| Formula | System | Theory | Remark | Result |
|---|---|---|---|---|
| aqueous cleavage of the Si-B bond of SiH2(OH)-BH3⁻ (a cluster model of boron-doped silicon) by HF2⁻ | 1 M etchant, +3 explicit H2O, direct reaction, no adduct formed | LC-ωPBE-D3(BJ)/SMD//B3LYP-D4 | this method missed its lab check; continuum solvation is poor at so high a charge | Gibbs free energy barrier at 25 °C (largest rise from the reactants or any preceding minimum) 113.7 kJ/mol; base-10 logarithm of the per-bond Eyring rate in s⁻¹ at 25 °C and an etchant concentration of 1 mol L⁻¹ -7.1 |
| the aqueous cleavage of the Si-N bond of Si(NH2)3-NH2 (a cluster model of silicon nitride) by water (helped by acetic acid) | 3 further explicit waters, etchant at 1 mol/L, an alternative to the lowest path found, associative path | ωB97M-V/SMD//B3LYP-D4 | this method missed its lab check; ωB97M-V's Si-N barriers are far below those from measured etch rates | Gibbs free energy barrier at 25 °C (largest rise from the reactants or any preceding minimum) 37.3 kJ/mol |
| aqueous cleavage of the Sn-O bond of Sn(OH)3-OGa(OH)2(H2O) (a cluster model of an oxide of In, Ga, Zn or Sn, such as IGZO or ITO) by H3PO4 | pathway other than the lowest located, new ligand first coordinates at the metal center, 3 additional waters treated explicitly, 1 molar etchant | ωB97M-V/C-PCM//B3LYP-D4 | this method missed its lab check; the metal has fewer neighbors than in many solids, so may react far more easily than its film; the metal may hold too few waters; ωB97M-V's barriers on metals are below measured ones; forms with a further bridge, which can be much lower, were left out | Gibbs free energy barrier at 25 °C (largest rise from the reactants or any preceding minimum) 92.0 kJ/mol |
| Si-H scission by HF₂⁻ (aq., Si(GeH₃)₃-H cluster for SiGe) | 3 additional explicit H₂O, etchant at 1 mol L⁻¹, associative reaction path | r²SCAN-D4/SMD//B3LYP-D4 | this method missed its lab check | Gibbs free energy barrier at 25 °C (largest rise from the reactants or any preceding minimum) 80.1 kJ/mol; base-10 logarithm of the per-bond Eyring rate in s⁻¹ at 25 °C and an etchant concentration of 1 mol L⁻¹ -1.2 |
| aqueous Ge–Si oxidation reaction between H₂O₂ and the Ge(SiH₃)₂F–SiH₃ molecular cluster model of SiGe | extra explicit H2O: 3, etchant: 1 mol/L, path: alternative to lowest found, mechanism: multistep oxidation | PBE0-D3(BJ)/SMD//B3LYP-D4 | this method missed its lab check; ωB97M-V's barriers for Ge and SiGe are far above those from measured etch rates | Gibbs free energy barrier at 25 °C (largest rise from the reactants or any preceding minimum) 102.2 kJ/mol |
| neutral aqueous hydrolysis of In(OH)₂(H₂O)–PH₂ (a cluster mimicking InP) at the In–P bond | pure-water hydrolysis, 3 explicit water molecules added | DLPNO-CCSD(T)/CBS//B3LYP-D4 plus ωB97M-V/SMD solvation | this method missed its lab check; rough, as its top isn't a saddle; the metal has fewer neighbors than in many solids, so may react far more easily than its film; the metal may hold too few waters; ωB97M-V's barriers on metals are below measured ones | Gibbs free energy barrier at 25 °C (largest rise from the reactants or any preceding minimum) 99.9 kJ/mol; log₁₀(k_TST/s⁻¹) per bond (pure H₂O, 25 °C) -4.7 |
| aqueous cleavage of the Si-O bond of Si(OH)3-OSO2OH (a cluster model of SiO2 in sulfuric acid) by OH⁻ | 3 additional explicit H₂O, etchant at 1 mol L⁻¹, associative reaction path | r²SCAN-D4/SMD//B3LYP-D4 | this method missed its lab check | Gibbs free energy barrier at 25 °C (largest rise from the reactants or any preceding minimum) 40.5 kJ/mol; base-10 logarithm of the per-bond Eyring rate in s⁻¹ at 25 °C and an etchant concentration of 1 mol L⁻¹ 5.7 |
| rupture of the Si–N linkage of Si(NH₂)F₂–N(SiH₃)₂ (a molecular model of silicon nitride) by HF and H₃O⁺ acting together in water | reactants plus 3 explicit H2O, preformed etchant complex conc. 1 M, associative mechanism | LC-ωPBE-D3(BJ)/SMD//B3LYP-D4 | this method missed its lab check; probably overstates the barrier, as another protonated group would leave first; ωB97M-V's Si-N barriers are far below those from measured etch rates | Gibbs free energy barrier at 25 °C (largest rise from the reactants or any preceding minimum) 36.8 kJ/mol; log10 of the pseudo-first-order Eyring rate constant per bond in s⁻¹ at 25 °C and 1 mol/L preassociated etchant 6.3 |
| OH⁻-mediated Si–O bond scission in the SiO₂ model cluster Si(OH)₂F-OSiH₃ in water | 1 further explicit water, etchant at 1 mol/L, associative path | PBE0-D3(BJ)/SMD//B3LYP-D4 | this method missed its lab check; with so few waters the separated reactants lie too high, so the etchant seems too reactive | Gibbs free energy barrier at 25 °C (largest rise from the reactants or any preceding minimum) 52.4 kJ/mol; base-10 logarithm of the per-bond Eyring rate in s⁻¹ at 25 °C and an etchant concentration of 1 mol L⁻¹ 3.6 |
| Si–O bond cleavage in SiH₂(OH)–OSiH₃ (hydrogen silsesquioxane cluster model) by F⁻ in aqueous solution | 3 additional explicit H₂O, etchant at 1 mol L⁻¹, associative reaction path | DLPNO-CCSD(T)/CBS//B3LYP-D4 plus ωB97M-V/SMD solvation | this method missed its lab check; rough, as its top isn't a saddle | Gibbs free energy barrier at 25 °C (largest rise from the reactants or any preceding minimum) 65.3 kJ/mol; base-10 logarithm of the per-bond Eyring rate in s⁻¹ at 25 °C and an etchant concentration of 1 mol L⁻¹ 1.4 |
| the aqueous cleavage of the Y-O bond of Y(OH)F(H2O)-OY(OH)2(H2O) (a cluster model of Y2O3) by H2O2 (keeping its O-O bond) | 3 further explicit waters, etchant at 1 mol/L, an alternative to the lowest path found, a path on which the metal first binds the new group | ωB97M-V/C-PCM//B3LYP-D4 | this method missed its lab check; the metal has fewer neighbors than in many solids, so may react far more easily than its film; the metal may hold too few waters; ωB97M-V's barriers on metals are below measured ones; forms with a further bridge, which can be much lower, were left out | Gibbs free energy barrier at 25 °C (largest rise from the reactants or any preceding minimum) 75.8 kJ/mol |
| the aqueous cleavage of the Sn-N bond of Sn(OH)3-NHSn(OH)3 (a cluster model of the oxidised surface of a nitride of Sn) by F⁻ | 3 further explicit waters, etchant at 1 mol/L, a path on which the metal first binds the new group | ωB97M-V/SMD//B3LYP-D4 | this method missed its lab check; the metal has fewer neighbors than in many solids, so may react far more easily than its film; the metal may hold too few waters; ωB97M-V's barriers on metals are below measured ones; forms with a further bridge, which can be much lower, were left out | Gibbs free energy barrier at 25 °C (largest rise from the reactants or any preceding minimum) 71.8 kJ/mol; base-10 logarithm of the per-bond Eyring rate in s⁻¹ at 25 °C and an etchant concentration of 1 mol L⁻¹ 0.2 |
| oxidation by aqueous H₂O₂ of the Si–Si bond in silicon modeled as a SiH₂(OH)–Si(OH)₃ cluster | 3 additional explicit water molecules, 1 M etchant, stepwise oxidation | DLPNO-CCSD(T)/CBS//B3LYP-D4 plus ωB97M-V/SMD solvation | this method missed its lab check | Gibbs free energy barrier at 25 °C (largest rise from the reactants or any preceding minimum) 94.0 kJ/mol; base-10 logarithm of the per-bond Eyring rate in s⁻¹ at 25 °C and an etchant concentration of 1 mol L⁻¹ -3.7 |
| aqueous cleavage of the Si-O bond of Si(OPO(OH)2)(OSiH3)2-OSiH3 (a cluster model of SiO2) by OH⁻ | 3 additional explicit H₂O, etchant at 1 mol L⁻¹, associative reaction path | PBE0-D3(BJ)/SMD//B3LYP-D4 | this method missed its lab check | Gibbs free energy barrier at 25 °C (largest rise from the reactants or any preceding minimum) 43.7 kJ/mol; base-10 logarithm of the per-bond Eyring rate in s⁻¹ at 25 °C and an etchant concentration of 1 mol L⁻¹ 5.1 |
| HF₂⁻-induced Si–Si cleavage of Si(OH)₂F-SiH₃ in water (cluster model for Si) | 3 additional explicit H₂O, etchant at 1 mol L⁻¹, associative reaction path | r²SCAN-D4/SMD//B3LYP-D4 | this method missed its lab check | Gibbs free energy barrier at 25 °C (largest rise from the reactants or any preceding minimum) 60.1 kJ/mol; base-10 logarithm of the per-bond Eyring rate in s⁻¹ at 25 °C and an etchant concentration of 1 mol L⁻¹ 2.3 |
| the aqueous cleavage of the Si-O bond of Si(CH3)(OH)2-OSiH3 (a cluster model of a low-k organosilicate) by water (helped by H2SO4) | 3 further explicit waters, etchant at 1 mol/L, its parts already together, associative path | PBE0-D3(BJ)/SMD//B3LYP-D4 | this method missed its lab check | Gibbs free energy barrier at 25 °C (largest rise from the reactants or any preceding minimum) 81.4 kJ/mol; log10 of the pseudo-first-order Eyring rate constant per bond in s⁻¹ at 25 °C and 1 mol/L preassociated etchant -1.5 |